An In atom (neighbours O at 2.14, 2.16, 2.25 and 2.27 Å; nearest metal Ga at 3.06 Å; 2.02 Å from the defect) with the most spin in its sphere at an O vacancy holding one H (charge 0; as H on metal; the missing O was bonded to 2 In and 1 Ga; nearest metals In at 2.0 Å, Zn at 2.2 Å, Zn at 2.6 Å, Zn at 2.7 Å and Ga at 2.9 Å) in melt-quenched amorphous InGaZnO4 (quench rate 270 K/ps) was studied in r2SCAN (remark: a learned potential made the glass; it may ionize in a larger cell), where its s-orbital spin population in the atom's PAW sphere equals 0.186 electrons, its p component of the local spin magnetization in the PAW sphere equals 0.067 electrons and its n_d↑ − n_d↓ in the atom's PAW sphere equals 0.001 electrons. An O atom (neighbours Zn at 1.88 Å (which has 3 O), In at 2.06 Å (4 O), In at 2.13 Å (6 O); 2.95 Å from the defect) at an O vacancy (charge +1; the missing O was bonded to 1 In, 1 Ga and 1 Zn; nearest metals Zn at 1.8 Å, In at 1.9 Å, Ga at 2.4 Å, Zn at 3.0 Å and In at 3.3 Å) in amorphous In-Ga-Zn oxide (In:Ga:Zn = 2:1:2) was studied in LAK on r2SCAN geometries (remark: a learned potential made the glass; this form is never the stable one in HSE06), where its s-orbital spin population in the atom's PAW sphere equals 0.007 electrons and its p component of the local spin magnetization in the PAW sphere equals 0.097 electrons. An In atom (neighbours O at 2.07, 2.08, 2.11, 2.14 and 2.19 Å; nearest metal Ga at 3.14 Å; 5.97 Å from the defect) at an O vacancy holding one H (charge 0; as H on metal; the missing O was bonded to 1 In and 2 Ga; nearest metals In at 2.0 Å, Zn at 2.2 Å, In at 3.1 Å, Ga at 3.2 Å and Ga at 3.2 Å) in amorphous oxide with a metal composition of In:Ga:Zn = 2:3:1 was studied in r2SCAN (remark: a learned potential made the glass; this form is never the stable one in HSE06), where its s-orbital spin population in the atom's PAW sphere equals 0.001 electrons, its p component of the local spin magnetization in the PAW sphere equals -0.002 electrons and its n_d↑ − n_d↓ in the atom's PAW sphere equals 0.000 electrons. A Zn atom (neighbours O at 1.89, 1.95 and 1.99 Å; nearest metal In at 2.80 Å; 1.53 Å from the defect) at an O vacancy (charge +1; the missing O was bonded to 1 In and 2 Zn; nearest metals Zn at 1.5 Å, In at 2.0 Å, Zn at 2.6 Å, Zn at 3.3 Å and Zn at 3.4 Å) in amorphous oxide with a metal composition of In:Ga:Zn = 2:1:3 was studied in LAK on r2SCAN geometries (remark: a learned potential made the glass; it may ionize in a larger cell; this form is never the stable one in HSE06), where its s-orbital spin population in the atom's PAW sphere equals 0.015 electrons, its p component of the local spin magnetization in the PAW sphere equals 0.024 electrons and its n_d↑ − n_d↓ in the atom's PAW sphere equals 0.017 electrons. Within r2SCAN, a Zn atom (neighbours O at 1.92, 1.96 and 1.98 Å; nearest metal Zn at 2.64 Å; 2.08 Å from the defect) at an O vacancy (charge +1; the missing O was bonded to 4 Zn; nearest metals Zn at 1.7 Å, Zn at 1.9 Å, Zn at 2.1 Å, Zn at 2.5 Å and Zn at 3.4 Å) in gallium zinc oxide (amorphous, 1 Ga per 5 Zn) (remark: a learned potential made the glass; this form is never the stable one in HSE06) is found to have a s-orbital spin population in the atom's PAW sphere of 0.027 electrons, a p component of the local spin magnetization in the PAW sphere of 0.043 electrons and a n_d↑ − n_d↓ in the atom's PAW sphere of 0.011 electrons. Within LAK on r2SCAN geometries, a Ga atom (neighbours O at 1.86, 1.91, 1.91 and 1.92 Å; nearest metal Ga at 2.82 Å; 1.78 Å from the defect) at an O vacancy holding one H (charge 0; as H on metal; the missing O was bonded to 3 Ga; nearest metals Ga at 1.4 Å, Ga at 1.8 Å, Ga at 2.6 Å, Ga at 3.4 Å and Ga at 3.5 Å) in a-Ga2O3 (remark: a learned potential made the glass; this form is never the stable one in HSE06) is found to have a s-orbital spin population in the atom's PAW sphere of 0.017 electrons, a p component of the local spin magnetization in the PAW sphere of 0.030 electrons and a n_d↑ − n_d↓ in the atom's PAW sphere of 0.019 electrons. Within HSE06 on r2SCAN geometries, a Zn atom (neighbours O at 1.92, 1.92 and 2.00 Å; nearest metal Ga at 2.68 Å; 1.82 Å from the defect) at an O vacancy (charge +1; the missing O was bonded to 1 Ga and 2 Zn; nearest metals Ga at 1.6 Å, Zn at 1.8 Å, Zn at 2.3 Å, Ga at 3.1 Å and Ga at 3.5 Å) in gallium zinc oxide (amorphous, 1 Ga per 1 Zn) (remark: a learned potential made the glass; this form is never the stable one in HSE06) is found to have a s-orbital spin population in the atom's PAW sphere of 0.021 electrons, a p component of the local spin magnetization in the PAW sphere of 0.042 electrons and a n_d↑ − n_d↓ in the atom's PAW sphere of 0.018 electrons. Within r2SCAN, an In atom (neighbours O at 2.14, 2.18, 2.19, 2.20, 2.27 and 2.29 Å; nearest metal Ga at 3.02 Å; 3.91 Å from the defect) at an O vacancy (charge +1; the missing O was bonded to 2 In and 1 Ga; nearest metals In at 1.9 Å, Ga at 2.2 Å, In at 2.2 Å, Zn at 3.8 Å and In at 3.9 Å) in amorphous oxide with a metal composition of In:Ga:Zn = 2:1:1 (remark: a learned potential made the glass; this form is never the stable one in HSE06) is found to have a s-orbital spin population in the atom's PAW sphere of -0.001 electrons, a p component of the local spin magnetization in the PAW sphere of -0.001 electrons and a n_d↑ − n_d↓ in the atom's PAW sphere of 0.000 electrons. Within LAK on r2SCAN geometries, a Ga atom (neighbours O at 1.83, 1.84 and 1.88 Å; nearest metal Ga at 3.16 Å; 1.89 Å from the defect) with the most spin in its sphere at an O vacancy (charge +1; the missing O was bonded to 2 In, 1 Ga and 1 Zn; nearest metals Ga at 1.9 Å, In at 2.4 Å, In at 2.5 Å, Zn at 2.5 Å and In at 3.6 Å) in amorphous oxide with a metal composition of In:Ga:Zn = 3:1:1 (remark: a learned potential made the glass; it may ionize in a larger cell; this form is never the stable one in HSE06) is found to have a s-orbital spin population in the atom's PAW sphere of 0.082 electrons, a p component of the local spin magnetization in the PAW sphere of 0.075 electrons and a n_d↑ − n_d↓ in the atom's PAW sphere of 0.007 electrons. An H atom (neighbours Zn at 1.72 Å (which has 4 O); nearest O at 2.29 and 2.31 Å) with the most spin in its sphere at interstitial H (charge 0; as H on metal; nearest metals Zn at 1.7 Å, Ga at 2.3 Å, Ga at 2.6 Å, Ga at 2.9 Å and Ga at 3.0 Å) in amorphous In-Ga-Zn oxide (In:Ga:Zn = 1:2:1) was studied in HSE06 on r2SCAN geometries (remark: a learned potential made the glass; this form is never the stable one in HSE06), where its s-orbital spin population in the atom's PAW sphere equals 0.284 electrons. Within HSE06 on r2SCAN geometries, an H atom (neighbours Zn at 1.64 Å (which has 3 O), Ga at 1.80 Å (4 O); nearest O at 2.51 and 2.56 Å) at an O vacancy holding one H (charge 0; as H on metal; the missing O was bonded to 1 In, 1 Ga and 2 Zn; nearest metals Ga at 1.6 Å, Zn at 1.9 Å, In at 2.6 Å, Zn at 2.6 Å and Zn at 3.6 Å) in amorphous oxide with a metal composition of In:Ga:Zn = 1:3:2 (remark: a learned potential made the glass; it may ionize in a larger cell; this form is never the stable one in HSE06) is found to have a s-orbital spin population in the atom's PAW sphere of 0.002 electrons. Within LAK on r2SCAN geometries, a Zn atom (neighbours O at 1.94, 1.98, 2.17 and 2.26 Å; nearest metal Ga at 2.72 Å; 2.15 Å from the defect) at an O vacancy (charge +1; the missing O was bonded to 1 In, 1 Ga and 2 Zn; nearest metals Zn at 2.2 Å, Ga at 2.3 Å, In at 2.5 Å, Zn at 2.7 Å and Zn at 2.9 Å) in amorphous oxide with a metal composition of In:Ga:Zn = 1:1:2 (remark: a learned potential made the glass; this form is never the stable one in HSE06) is found to have a s-orbital spin population in the atom's PAW sphere of 0.024 electrons, a p component of the local spin magnetization in the PAW sphere of 0.027 electrons and a n_d↑ − n_d↓ in the atom's PAW sphere of 0.023 electrons. Within HSE06 on r2SCAN geometries, a Zn atom (neighbours O at 1.93, 2.03, 2.05 and 2.10 Å; H at 1.76 Å; nearest metal In at 3.02 Å; 1.76 Å from the defect) at interstitial H (charge 0; as H on metal; nearest metals Zn at 1.8 Å, Zn at 1.8 Å, In at 3.0 Å, In at 3.1 Å and Zn at 3.2 Å) in indium zinc oxide (amorphous, 1 In per 2 Zn) (remark: a learned potential made the glass; the structure isn't a minimum in HSE06; this form is never the stable one in HSE06) is found to have a s-orbital spin population in the atom's PAW sphere of -0.009 electrons, a p component of the local spin magnetization in the PAW sphere of 0.001 electrons and a n_d↑ − n_d↓ in the atom's PAW sphere of 0.065 electrons. An H atom (neighbours Ga at 2.20 Å (which has 3 O); nearest O at 2.68 and 2.76 Å; H at 0.771 Å) at an O vacancy holding two H (charge +1; as H2; the missing O was bonded to 3 Ga; nearest metals Ga at 1.9 Å, Ga at 2.4 Å, Ga at 2.8 Å, Ga at 3.0 Å and Ga at 3.2 Å) in amorphous oxide with a metal composition of In:Ga:Zn = 1:4:1 was studied in LAK on r2SCAN geometries (remark: a learned potential made the glass; this form is never the stable one in HSE06), where its s-orbital spin population in the atom's PAW sphere equals -0.013 electrons. A Zn atom (neighbours O at 1.89, 1.96 and 2.06 Å; H at 1.63 Å; nearest metal Zn at 2.79 Å; 1.63 Å from the defect) at interstitial H (charge 0; as H on metal; nearest metals Zn at 1.6 Å, Zn at 1.8 Å, Zn at 2.4 Å, Zn at 3.2 Å and Zn at 3.3 Å) in amorphous oxide with a metal composition of In:Ga:Zn = 5:1:6 was studied in HSE06 on r2SCAN geometries (remark: a learned potential made the glass; the structure isn't a minimum in HSE06; this form is never the stable one in HSE06), where its s-orbital spin population in the atom's PAW sphere equals 0.009 electrons, its p component of the local spin magnetization in the PAW sphere equals 0.029 electrons and its n_d↑ − n_d↓ in the atom's PAW sphere equals 0.022 electrons. Within HSE06 on r2SCAN geometries, an O atom (neighbours Ga at 1.82 Å (which has 3 O), Zn at 1.96 Å (4 O), Zn at 2.15 Å (4 O), Zn at 2.26 Å (4 O); 2.37 Å from the defect) at an O vacancy (charge +1; the missing O was bonded to 2 Ga and 1 Zn; nearest metals Ga at 1.7 Å, Ga at 1.8 Å, Zn at 2.2 Å, Zn at 3.0 Å and Ga at 3.0 Å) in gallium zinc oxide (amorphous, 2 Ga per 1 Zn) (remark: a learned potential made the glass; this form is never the stable one in HSE06) is found to have a s-orbital spin population in the atom's PAW sphere of 0.005 electrons and a p component of the local spin magnetization in the PAW sphere of 0.050 electrons. An O atom (neighbours Ga at 1.85 Å (which has 4 O), Zn at 1.95 Å (4 O), Zn at 1.97 Å (4 O); 4.94 Å from the defect) at an O vacancy holding one H (charge 0; as H on metal; the missing O was bonded to 4 Zn; nearest metals Zn at 1.7 Å, Zn at 2.0 Å, Zn at 2.3 Å, Zn at 2.7 Å and Zn at 3.2 Å) in gallium zinc oxide (amorphous, 1 Ga per 2 Zn) was studied in r2SCAN (remark: a learned potential made the glass; it may ionize in a larger cell; this form is never the stable one in HSE06), where its s-orbital spin population in the atom's PAW sphere equals 0.008 electrons and its p component of the local spin magnetization in the PAW sphere equals 0.047 electrons. Within LAK on r2SCAN geometries, an H atom (neighbours Ga at 1.65 Å (which has 4 O), Ga at 2.05 Å (5 O); nearest O at 2.52 and 2.62 Å) at an O vacancy holding one H (charge 0; as H on metal; the missing O was bonded to 3 Ga; nearest metals Ga at 1.8 Å, Ga at 2.0 Å, Ga at 2.7 Å, Ga at 3.1 Å and Ga at 3.4 Å) in indium gallium oxide (amorphous, 1 In per 5 Ga) (remark: a learned potential made the glass; this form is never the stable one in HSE06) is found to have a s-orbital spin population in the atom's PAW sphere of 0.002 electrons. An O atom (neighbours Ga at 1.89 Å (which has 4 O), In at 2.08 Å (5 O), In at 2.21 Å (6 O); H at 1.86 Å; 1.86 Å from the defect) at interstitial H (charge 0; as H on metal; nearest metals In at 2.0 Å, In at 2.2 Å, Ga at 2.3 Å, In at 2.5 Å and In at 3.3 Å) in amorphous oxide with a metal composition of In:Ga:Zn = 4:2:3 was studied in HSE06 on r2SCAN geometries (remark: a learned potential made the glass; this form is never the stable one in HSE06), where its s-orbital spin population in the atom's PAW sphere equals 0.009 electrons and its p component of the local spin magnetization in the PAW sphere equals 0.174 electrons. Within r2SCAN, an O atom (neighbours Zn at 1.93 Å (which has 3 O), In at 2.18 Å (5 O), In at 2.22 Å (5 O), In at 2.24 Å (5 O); 2.61 Å from the defect) at an O vacancy (charge +1; the missing O was bonded to 2 In and 2 Zn; nearest metals Zn at 2.0 Å, Zn at 2.0 Å, In at 2.5 Å, In at 2.7 Å and Zn at 2.8 Å) in amorphous oxide with a metal composition of In:Ga:Zn = 5:1:3 (remark: a learned potential made the glass; it may ionize in a larger cell; this form is never the stable one in HSE06) is found to have a s-orbital spin population in the atom's PAW sphere of 0.005 electrons and a p component of the local spin magnetization in the PAW sphere of 0.034 electrons. An In atom (neighbours O at 2.11, 2.15, 2.26, 2.31 and 2.38 Å; nearest metal Zn at 2.92 Å; 5.19 Å from the defect) with the most spin in its sphere at an O vacancy holding one H (charge 0; as H on metal; the missing O was bonded to 2 In and 2 Zn; nearest metals In at 2.0 Å, Zn at 2.1 Å, In at 2.2 Å, Zn at 2.3 Å and Zn at 3.0 Å) in indium zinc oxide (amorphous, 1 In per 1 Zn) was studied in HSE06 on r2SCAN geometries (remark: a learned potential made the glass; it may ionize in a larger cell; this form is never the stable one in HSE06), where its s-orbital spin population in the atom's PAW sphere equals 0.077 electrons, its p component of the local spin magnetization in the PAW sphere equals 0.059 electrons and its n_d↑ − n_d↓ in the atom's PAW sphere equals 0.013 electrons. A Ga atom (neighbours O at 1.82, 1.90, 1.91 and 1.92 Å; nearest metal Ga at 3.04 Å; 1.59 Å from the defect) at an O vacancy (charge +1; the missing O was bonded to 3 Ga; nearest metals Ga at 1.6 Å, Ga at 2.0 Å, Ga at 2.1 Å, Zn at 3.1 Å and Ga at 3.1 Å) in amorphous Ga-Zn oxide (Ga:Zn = 5:1) was studied in HSE06 on r2SCAN geometries (remark: a learned potential made the glass; this form is never the stable one in HSE06), where its s-orbital spin population in the atom's PAW sphere equals 0.007 electrons, its p component of the local spin magnetization in the PAW sphere equals 0.009 electrons and its n_d↑ − n_d↓ in the atom's PAW sphere equals 0.007 electrons. Within r2SCAN, an In atom (neighbours O at 2.03, 2.07 and 2.08 Å; nearest metal Ga at 2.93 Å; 1.49 Å from the defect) with the most spin in its sphere at an O vacancy (charge +1; the missing O was bonded to 1 In and 2 Ga; nearest metals In at 1.5 Å, Ga at 1.8 Å, Ga at 3.5 Å, Ga at 3.5 Å and In at 3.5 Å) in indium gallium oxide (amorphous, 1 In per 1 Ga) (remark: a learned potential made the glass; this form is never the stable one in HSE06) is found to have a s-orbital spin population in the atom's PAW sphere of 0.076 electrons, a p component of the local spin magnetization in the PAW sphere of 0.089 electrons and a n_d↑ − n_d↓ in the atom's PAW sphere of 0.011 electrons. Within LAK on r2SCAN geometries, a Zn atom (neighbours O at 1.91, 1.98 and 2.01 Å; nearest metal Zn at 2.84 Å; 1.88 Å from the defect) at an O vacancy (charge +1; the missing O was bonded to 1 Ga and 2 Zn; nearest metals Ga at 1.7 Å, Zn at 1.9 Å, Zn at 2.8 Å, Ga at 3.3 Å and Zn at 3.4 Å) in amorphous In-Ga-Zn oxide (In:Ga:Zn = 1:1:4) (remark: a learned potential made the glass; this form is never the stable one in HSE06) is found to have a s-orbital spin population in the atom's PAW sphere of 0.034 electrons, a p component of the local spin magnetization in the PAW sphere of 0.044 electrons and a n_d↑ − n_d↓ in the atom's PAW sphere of 0.007 electrons.